{"compound": "FePbF6", "space_group": "R-3", "system": "on the lattice of FeSnF6", "method": "LDA+U", "net moment [μB/atom]": 0.53}
{"compound": "MnFe2Pb3", "space_group": "Cmmm, #65", "method": "hybrid DFT (HSE06)", "net moment [μB/atom]": 1.59}
{"compound": "VRuCuAu", "space_group": "Pmmm", "method": "DFT-LDA", "net moment [μB/atom]": 0.21}
{"compound": "1T-CrS2", "method": "optB88-vdW", "net moment [μB/atom]": 0.69}
{"compound": "NbNi", "space_group": "P4/mmm, #123", "system": "in the VNi lattice", "method": "r2SCAN+SOC", "net moment [μB/atom]": 0.01}
{"compound": "Cs2KCuF6", "space_group": "Fm-3m", "system": "-2.4% biaxial strain in the (111) plane, other dimensions held", "method": "DFT (PBEsol)", "net moment [μB/atom]": 0.20}
{"compound": "SrMn2Bi2", "space_group": "P-3m1, #164", "method": "hybrid DFT (HSE06)", "remark": "not the ground state", "net moment [μB/atom]": 2.00}
{"compound": "Fe2Ni2Al", "space_group": "R-3m, #166", "method": "HSE12s", "net moment [μB/atom]": 1.68}
{"compound": "MnPd2Ga", "space_group": "Fm-3m, #225", "method": "DFT-LDA", "net moment [μB/atom]": 1.00}
{"compound": "MnIn", "space_group": "Pm-3m, #221", "method": "PBEsol+SOC", "remark": "not the ground state", "net moment [μB/atom]": 0.00}
{"compound": "Co2LiSn", "space_group": "Fm-3m, #225", "system": "in the Co2FeSn lattice", "method": "WC", "net moment [μB/atom]": 0.00}
{"compound": "Fe3Ni2", "space_group": "C2/m, #12", "method": "AM05", "net moment [μB/atom]": 1.76, "experiment": "Fe0.6Ni0.4 (alloy, Fm-3m): saturation moment per atom = 1.82 μB"}